Calculated properties

crystal, symmetry, case, theory, remark, result
the reaction CH3CH(CH2)OH* → CH3C(CH2)OH* + H* on Ir(111), -, -, optB88-vdW//rev-vdW-DF2, not checked against measurements, ΔE_rxn (species adsorbed separately) -0.22 eV
bare GaAs(110) surface, -, "surface Ga atom (bonded to 3 As, and to C of the adsorbate; 0.1 Å below the adsorbate-free surface's top heavy atom) beside reacted ZnEt2 (split into C2H5Zn (on As) and C2H5 (on Ga)), surface concentration Γ = 0.74 nm⁻²", r2SCAN ΔSCF on r2SCAN+rVV10 geometries, "its lab check passed, but had no case like this; other products may be lower", Ga 2p3/2 chemical shift referenced to the substrate's own Ga 2p3/2 line -0.36 eV; initial-state component of the Ga 2p3/2 binding energy shift with respect to the substrate line -0.63 eV; final-state term of ΔEB(Ga 2p3/2) relative to the substrate peak 0.27 eV
"Cl atom transfer from adsorbed SiCl2 to the Si-terminated C54-TiSi2(111) surface, leaving SiCl*", -, -, optB88-vdW//rev-vdW-DF2, the same calculation in rev-vdW-DF2 missed its lab check; the saddle has no imaginary mode on a rigid slab; the surface itself rearranges, "activation energy from the adsorbed reactant 0.54 eV; Ea,app (from the gas-phase reactant) -1.36 eV"
In-Ga-O in the amorphous phase (In:Ga at. ratio 2:1), -, "In atom (with a share of the trapped electrons; neighbours O at 2.05, 2.25 and 2.35 Å; H at 2.23 Å; nearest metal In at 2.91 Å; 1.71 Å from the defect) at an O vacancy holding one H (charge -1; as H on metal; the missing O was bonded to 3 In and 1 Ga; nearest metals In at 1.7 Å, Ga at 2.2 Å, In at 2.2 Å, Ga at 2.5 Å and Ga at 3.5 Å)", HSE06 on r2SCAN geometries, "such values missed their lab check, which had only other elements; a learned potential made the glass; metals trap two of the electrons, and in HSE06 such forms are almost never as stable as charge +1", QCC C_Q for In-115 -461 MHz; quadrupole asymmetry parameter η 0.77
Ta(110) (clean surface), -, "ordered monolayer of the phosphonic acid C4H11O3P (R-PO(OH)2 → RPO3H* + ½ H2, R = butyl)", BEEF-vdW on rev-vdW-DF2 geometries, "not checked against measurements; a small difference, which magnifies errors; at one density or more, a proton has passed between the heads, so the equation gives their average form", energy change per molecule added on taking the packing density from 4.35 to 5.21 per nm² (negative if energy is released) -0.6 eV
amorphous SiO2 with 4.1 OH/nm², -, "reaction [CHO2]* + Hf(NMe2)4 → NMe2* + [CHO2]Hf(NMe2)3 (Hf(NMe2)4 = tetrakis(dimethylamido)hafnium) at a full inhibitor layer of HCOOH (bound by HCOOH + OH* → CHO2* + H2O; 4.1 per nm²), in-plane cell area 1.45 nm²", HSE06-D3(BJ)//r2SCAN+rVV10, not checked against measurements; an unconfirmed saddle; one patch of a glass that a learned potential made; the slab has a lower form, apparent activation energy relative to the separated reactants 0.47 eV; barrier height measured from the adsorbed state 1.29 eV
non-crystalline InGaZnO4, -, "O atom (bonded to 1 In and 3 Ga; 2.63 Å from the defect) at an O vacancy holding two H (charge +2; as one H on metal and a hydroxyl; the missing O was bonded to 2 In, 1 Ga and 1 Zn; nearest metals In at 2.0 Å, Zn at 2.1 Å, Ga at 2.3 Å, In at 2.8 Å and Zn at 3.2 Å)", r2SCAN, "not checked against measurements; a learned potential made the glass; without the cell's charged background, about 0.2 eV higher per unit of positive charge; with the core hole its sign may differ", "O 1s binding energy shift in the initial-state approximation, relative to the O mean in the pristine film 0.46 eV; initial-state contribution to the O 1s binding energy shift, referenced to the same atom with no defect present 0.12 eV"
Sn-substituted perovskite BaTiO3 (2 Sn on Ti sites per 8 formula units), -, "Cm (No. 8), single SQS cell at zero stress, a ≤ b ≤ c in the pseudocubic setting", r2SCAN+rVV10, not checked against measurements, lattice parameter a 4.019 Å; b 4.019 Å; c lattice parameter 4.076 Å; Vf.u. 65.85 Å3; average cation–anion–cation bond angle between linked octahedra 173.8 degrees; maximum deviation of the cell angles from 90° 0.1 degrees
wurtzite AlN with Lu on 16.7% of the cation sites, -, "(0001) film at 0% biaxial strain, one quasi-random Al40Lu8N48 cell", r2SCAN+rVV10, -, crystal density 4.850 g cm⁻³; effective polar phonon wavenumber perpendicular to c 626 cm-1; effective polar phonon frequency along c 544 cm-1
OH⁺ + NbO(OH)2 + 2e⁻ fragmentation channel of gas-phase NbO(OH)3 under electron impact, -, -, PBE0-D3(BJ)//ωB97X-D3(BJ), not checked against measurements, thermodynamic threshold energy at 0 K 17.96 eV
non-crystalline In2O3, -, "In atom (with a share of the trapped electrons; neighbours O at 2.08, 2.13, 2.17 and 2.59 Å; nearest metal In at 2.89 Å; 1.43 Å from the defect) at an O vacancy holding one H (charge -1; as H on metal; the missing O was bonded to 3 In; nearest metals In at 1.4 Å, In at 1.9 Å, In at 2.3 Å, In at 3.1 Å and In at 3.8 Å)", r2SCAN, "such values missed their lab check, which had only other elements; a learned potential made the glass; metals trap two of the electrons, and in HSE06 such forms are almost never as stable as charge +1", QCC C_Q for In-115 245 MHz; quadrupole asymmetry parameter η 0.68
ordered inverse spinel O4SnZn2, "P4_122, tetragonal", "silicon substitutional on zinc (Si_Zn), Wyckoff position 4c, coordinated by 4 O at an average distance of 1.99 Å", r2SCAN with HSE06 band edges, a further charge may be stable, highest stable charge state 2 e; q_min (lowest stable charge state) 0.00 e
gaseous NH, -, name: imidogen, ωB97X-D3(BJ), -, zero-point vibrational energy 0.204 eV; harmonic wave number ν̃_harm 3297 cm-1
"ZrO2, o-phase, Pbca, antipolar", -, unstrained, LDA, not checked against measurements, relative energy with respect to the ferroelectric Pca2_1 phase -13.2 meV per formula unit
reaction [Ga(H2O)6]³⁺ + I⁻ ⇌ [GaI(H2O)5]²⁺ + H2O in aqueous solution, -, -, ωB97M-V/C-PCM//B3LYP-D4 with no outer waters, the same calculation in ωB97M-V/SMD missed its lab check, decadic logarithm of the complexation constant at 25 °C 8.4
aqueous Si–N bond cleavage in Si(NHSiH3)2(NH2)-NHSiH3 (Si3N4 cluster model) by H2O with the assistance of H3PO4, -, "plus 3 explicit H2O, etchant conc. 1 M, proceeding associatively", ωB97M-V/SMD//B3LYP-D4, this method missed its lab check, "free energy of the pre-reaction complex with respect to the isolated reactants at 25 °C -0.4 kJ/mol; Gibbs energy of activation Δ‡G for TS1 measured from the isolated reactants (formation of the Si-O bond, 25 °C) 32.6 kJ/mol; ΔG(INT1, adduct) at 25 °C relative to separated reactants 18.0 kJ/mol; G_rel of the 2nd TS (2 H transfers, T = 25 °C, zero at isolated reactants) 29.9 kJ/mol; second-intermediate free energy referenced to the free reactants (adduct, 25 °C) -10.2 kJ/mol; Gibbs free energy of TS3 (Si-N bond cleavage) relative to the separated reactants at 25 °C -6.3 kJ/mol"
amorphous In-Ga-Zn oxide (In:Ga:Zn = 1:3:6), -, "O atom (bonded to 1 In, 1 Ga and 1 Zn; 3.36 Å from the defect) at an O vacancy (charge +2; the missing O was bonded to 2 In, 1 Ga and 1 Zn; nearest metals In at 2.0 Å, Zn at 2.2 Å, Ga at 2.3 Å, In at 2.7 Å and Zn at 3.3 Å)", HSE06 on r2SCAN geometries, such values missed their lab check; a learned potential made the glass; includes a lasting rearrangement of the glass, C_Q(¹⁷O) 4.53 MHz
4H-CSi, -, "gallium–hydrogen defect pair (Ga_Si–H_i), 4H polytype, charge 0, C1 symmetry, local vibrational mode: the 2nd highest of 3, a bend or wag of H across its bond to C", r2SCAN, -, deuterium isotopic shift Δν in the harmonic approximation (D substituted for the defect H) -322.0 cm-1; harmonic frequency ratio r = ω(H)/ω(D) for deuterium substitution of the defect's hydrogen 1.323; isotopic shift Δω in the harmonic approximation (¹³C relative to ¹²C at a site 1.10 Å from the H of the defect) -4.3 cm-1
"hydroxylated rutile SnO2(110), with 4.7 terminal OH and 4.7 bridging OH per nm²", -, "reaction O-H* + SiMe3(NMe2) → O-SiMe3* + HNMe2 (SiMe3(NMe2) = (dimethylamino)trimethylsilane), 1.29 nm² cell", rev-vdW-DF2//r2SCAN+rVV10, "r2SCAN+rVV10 missed its lab check on barriers; a lower path may exist; a lower, reacted state exists; sensitive to the slab's thickness", barrier height measured from the adsorbed state 0.77 eV
sapphire (Al2O3), -, "arsenic at an interstitial site (As_i), q = +3, n_def = 1 × 10²⁰ cm⁻³, no scattering by free carriers", r2SCAN + T-matrix and Boltzmann transport, this method missed its lab check on dopants that give free carriers; the defect's scattering is probably a little low, ⟨τph-def⁻¹⟩ at 2 THz 2.1 ns⁻¹; ⟨τph-def⁻¹⟩ at 3 THz 13 ns⁻¹; ⟨τph-def⁻¹⟩ at 4 THz 70 ns⁻¹; ⟨τph-def⁻¹⟩ at 6 THz 410 ns⁻¹; ⟨τph-def⁻¹⟩ at 8 THz 340 ns⁻¹; ⟨τph-def⁻¹⟩ at 12 THz 280 ns⁻¹
isolated neutral Ar–In diatomic system, -, "lowest electronic state found, head-on collision, vs. center-of-mass energy", scalar-relativistic LDA, not checked against measurements, closest-approach distance at 1000 eV 0.586 Å; closest-approach distance at 3000 eV 0.3964 Å
gaseous Zn(SMe)2⁺, -, "doublet, cation of: bis(methanethiolato)zinc", ωB97X-D3(BJ), -, Hirshfeld atomic charge of Zn 0.56 e; least positive Hirshfeld charge on one methanethiolato ligand -0.03 e; most positive Hirshfeld charge on one methanethiolato ligand 0.47 e; Hirshfeld spin density on Zn 0.02; lowest Hirshfeld spin population on one methanethiolato ligand 0.05; highest Hirshfeld spin population on one methanethiolato ligand 0.93
RuAl, Pm-3m, "in shear on (112) along [11-1], other stresses relaxed", PBEsol, -, shear force per unit deformed area at 1.4% shear strain 1.39 GPa; shear force per unit deformed area at 3.5% shear strain 3.51 GPa; shear force per unit deformed area at 7% shear strain 7.15 GPa; shear force per unit deformed area at 10.5% shear strain 10.9 GPa; shear force per unit deformed area at 14% shear strain 14.4 GPa; shear force per unit deformed area at 17.5% shear strain 17.3 GPa
bare NiAl(110) surface, -, "C atom (bonded to 3 H and N; one of 2 alike) of intact adsorbed HNMe2, surface concentration Γ = 1.08 nm⁻²", r2SCAN ΔSCF on r2SCAN+rVV10 geometries, not checked against measurements, "initial-state part of the C 1s shift (relative to C bonded to 3 H and N in gaseous HNMe2, after adding the adsorbate-free surface's work function) 1.72 eV"